compound	symmetry	case	theory	remark	result
rutile GeO2	P4_2/mnm, no. 136	antimony substituting for germanium (Sb_Ge), in the q = +1 charge state	r2SCAN	-	on-site force constant of Sb along the softest direction 34.6 eV/Å²; Sb self-force constant in the principal direction of intermediate stiffness 40.2 eV/Å²; on-site IFC of Sb (stiffest axis) 56.0 eV/Å²
3C-SiC	-	antimony substituting for silicon (Sb_Si), in the q = +1 charge state	HSE06	from a small supercell, whose images affect the defect strongly	direction-independent on-site spring constant k of antimony 30.8 eV/Å²